First-principles data

[r2SCAN meta-GGA] a-HfO2 with a crystalline AuIr overlayer, with 4.5 O/nm² at the interface (remark: a learned potential made the glass; this method failed its lab check): effective workfunction Φ_eff = 6.050 eV
[r2SCAN meta-GGA] interfacial boron impurity on silicon lattice sites, CoSi2(001) on Si(001), with half a monolayer of cobalt, 1.69·10¹⁴ at./cm² (remark: another sort of site lies lower; the contact is strongly strained; an idealized interface; this method failed its lab check): E_seg (from bulk Si) = -0.25 eV, interface segregation energy with respect to a bulk-like site in CoSi2 = -1.23 eV, transfer energy from bulk Si to bulk CoSi2 = 0.98 eV
[HSE06 with spin–orbit coupling] Al0.5Ga0.5As0.3125P0.6875/GaAs on GaAs(001): conduction band offset E_c(GaAs) − E_c(Al0.5Ga0.5As0.3125P0.6875) = -0.037 eV, valence band offset E_v(Al0.5Ga0.5As0.3125P0.6875) − E_v(GaAs) = -0.484 eV, calculated band gap E_g of Al0.5Ga0.5As0.3125P0.6875 = 1.825 eV, calculated band gap E_g of GaAs = 1.304 eV
[r2SCAN+rVV10] Ni(111)/hexagonal CdSe(10-10) junction: shortest interatomic distance across the interface = 2.40 Å, interface dipole Δ = 0.24 eV